Computed values

Compound; Symmetry; System; Method; Remark; Result
β-Si3N4(0001) with 6.0 NH2 and 6.0 NH per nm²; -; etch step (*N)2(*NH)SiCl + HF(g) + H2O(g) → (*N)2SiClF···*NH2 + H2O(g) (HF adding across the Si-N back bond (to *NH), with H2O as the proton's relay), 1.50 nm² cell; transition-state theory on HSE06-D3(BJ)//r2SCAN+rVV10 with a ωB97M-V cluster correction; r2SCAN+rVV10 missed its lab check on barriers; "log10 of the rate constant of crossing the barrier in s⁻¹ (from the adsorbed state, 25 °C) -17.2; log10 of the rate constant of crossing the barrier in s⁻¹ (from the adsorbed state, 250 °C) -4.5; log10 of the rate constant of crossing the barrier in s⁻¹ (from the adsorbed state, 600 °C) 2.3"
bare Ta(110) surface; -; ordered monolayer of the phosphonic acid C6H2F5O3P (R-PO(OH)2 → RPO3H* + ½ H2, R = pentafluorophenyl), 3.26 × 10¹⁴ molecules/cm², 2 per cell; rev-vdW-DF2; "this kind of calculation missed its lab check; such changes were mostly too negative"; change in work function on coating -1.17 eV
gaseous Zr(OMe)4(SMe2); -; name: (dimethyl sulfide)tetramethoxozirconium; ωB97X-D3(BJ); -; largest O-Zr-S angle 177 degrees
HfO2/SiO2 gate stack on Si0.5Ge0.5(001) biaxially strained to Si; -; "Si atom (bonded to 1 P at 2.29 Å and 3 Si at 2.35 to 2.40 Å; bonded to the added P; 1.8 Å into the Si0.5Ge0.5 from the Si0.5Ge0.5/SiO2 interface at the channel's upper face) at a Si dangling bond (backed by one Ge, one O and one Si) with P in place of the Si (charge 0; 0.5 Å into the Si0.5Ge0.5 from the Si0.5Ge0.5/SiO2 interface at the channel's upper face) in a stack"; r2SCAN ΔSCF on HSE06 geometries; "atoms' shifts narrowly missed their lab check; one small model of the interface; the alloy is an ordered stand-in; the frozen core made Si's shifts 12% too large in test molecules"; core-level Si 2p binding-energy shift (relative to the same atom without the defect) 0.25 eV
amorphous In-Zn-O with In:Zn = 1:1; -; "In atom (bonded to 6 O; 3.43 Å from the defect) at interstitial H (charge +1; as a hydroxyl; nearest metals Zn at 2.5 Å, In at 2.6 Å, In at 2.6 Å, In at 2.7 Å and In at 3.1 Å)"; LAK on r2SCAN geometries; "such values missed their lab check, which had only other elements; a learned potential made the glass; includes a lasting rearrangement of the glass"; quadrupole coupling C_Q of ¹¹⁵In 173 MHz
pre-reaction complex of the gas-phase ligand exchange ZrH3Cl + SiH4 → ZrH4 + SiH3Cl; -; S = 0; ωB97X-D3(BJ); -; "Si-Cl distance (bond that the reaction forms) 4.86 Å; Si-Cl Mayer bond order (bond that the reaction forms) 0.00"
gaseous NbPhF4; -; name: tetrafluoro(phenyl)niobium; r2SCAN-D4//ωB97X-D3(BJ); not checked against measurements; "vertical ionization energy 9.60 eV; adiabatic ionization energy 9.18 eV; vertical electron affinity 1.05 eV; adiabatic electron affinity 1.57 eV; anion vertical detachment energy 1.97 eV"
4H-carborundum; P6_3mc; substitutional Mg impurity at the Si site adjacent to a substitutional Ga impurity at the Si site, 4H polytype, charge -1, spin 1, on the hexagonal site of Si and the quasi-cubic site of Si, about C1 symmetry, nucleus: Mg with 4 C at 2.06 to 2.16 Å, part of the defect, 2.11 Å from the atom with the most spin; HSE06; "the ground state is unsure; the isotropic part lacks core polarization"; "isotropic ²⁵Mg hyperfine coupling a 5.24 MHz; axial ²⁵Mg hyperfine coupling b (A∥ = a + 2b) 1.83 MHz"
Al(Me-amd)I2 adsorbed on Al/Cu-terminated θ-CuAl2(101); -; Me-amd: N,N'-dimethylacetamidinate; rev-vdW-DF2; -; "zero-point energy change on adsorption 0.03 eV; net Bader charge on the adsorbate -0.34 e; work function change on adsorption (one adsorbate per 1.41 nm²) -0.35 eV; highest harmonic wavenumber of the adsorbate 3083 cm-1"
the aqueous oxidation of the Si-Ge bond of SiH(OH)2-GeH3 (a cluster model of SiGe) by H2SO5; -; 3 further explicit waters, etchant at 1 mol/L, its parts already together, multistep oxidation; ωB97M-V/SMD//B3LYP-D4; "this method missed its lab check; ωB97M-V's barriers for Ge and SiGe are far above those from measured etch rates"; "gas-phase electronic part of the Gibbs energy barrier at 25 °C 120.6 kJ/mol; continuum solvation part of the Gibbs energy barrier at 25 °C -86.2 kJ/mol; zero-point part of the Gibbs energy barrier at 25 °C -3.5 kJ/mol; thermal enthalpy part of the Gibbs energy barrier at 25 °C 2.3 kJ/mol; entropic (-TΔS) part of the Gibbs energy barrier at 25 °C 46.5 kJ/mol"
aluminium nitride; -; substitutional Si impurity at the Al site adjacent to a substitutional B impurity at the Al site, charge 0, C1 symmetry, local vibrational mode: the 2nd highest of 3, mostly of atoms other than the defect's B and Si, in a phonon gap; r2SCAN; its lab check passed, but had no case like this; "harmonic wavenumber 606 cm-1; harmonic wavenumber (¹⁰B in place of ¹¹B at the defect's B) 607 cm-1"
BPSG oxide with atomic ratios B/Si = 3/14 and P/Si = 2/14 (simulation cell Si28B6P4O75); -; reaction P-O + CH3OH → P-OCH3 + H-O of one molecule with one P-O bond, single representative site, bond length 1.59 Å, bond angle 129° at the leaving O, nearest neighbors 4 O for the attacked P and 1 P and 1 Si for the leaving O; r2SCAN+rVV10; "the glass is a bond-switching model; other bonds change too; the highest of 3 saddles; the H passes by way of another atom; a higher saddle may lie on the way"; zero-point correction to the transition-state energy (relative to the free gas and the empty glass) 0.05 eV
amorphous In-Ga-O with In:Ga = 1:1; -; "In atom (bonded to 5 O; 3.34 Å from the defect) at an O vacancy holding two H (charge 0; as two H on metals; the missing O was bonded to 2 In and 1 Ga; nearest metals Ga at 1.7 Å, In at 2.2 Å, In at 2.2 Å, In at 3.6 Å and Ga at 3.7 Å)"; r2SCAN; "not checked against measurements; a learned potential made the glass; with the core hole its sign may differ"; "initial-state In 1s binding-energy shift (relative to its element's mean in the defect-free film) -0.08 eV; initial-state In 1s binding-energy shift (relative to the same atom without the defect) 0.03 eV"
zinc-blende AlP; F-43m; Cu on Al's site, in the growth that favours it most, with chemical potentials relative to the elements of -0.08 eV for Cu and -1.28 eV for Al; r2SCAN with HSE06 band edges; not checked against measurements; "formation energy with Fermi level at valence band top (charge 0) 1.92 eV; formation energy with Fermi level at valence band top (charge -2) 4.36 eV"
the reaction AlCl3* → AlCl2* + Cl* on Al/Ni-terminated NiAl(110) precovered with 3.0 (EtCp) per nm²; -; 1.64 nm² cell; rev-vdW-DF2; "this method missed its lab check on clean surfaces' barriers; any barrier to entering the layer is left out"; energy of the transition state relative to the gas-phase reactant -0.90 eV
monoclinic HfO2, space group P21/c, doped with potassium (6.25% of cation sites) and containing 4.69% compensating oxygen vacancies; -; zero external stress, random alloy modelled by one Hf30K2O61 SQS; r2SCAN+rVV10; -; "effective coordination number of K 5.1; mean bond length of K 2.536 Å; effective coordination number of Hf 6.4; mean bond length of Hf 2.116 Å; effective coordination number of O 3.3; mean bond length of O 2.119 Å"